Simulation summary

NbVW2 (F-43m) | GGA-PBEsol | incompressibility 253 GPa
RuFeO3 (Amm2) | GGA-PBEsol (remark: not the ground state) | incompressibility 138 GPa
Mg3CdSSeTe2 (Cm) | GGA-PBEsol | incompressibility 44 GPa
Ti2VC3 (P-3m1) | HSE | incompressibility 300 GPa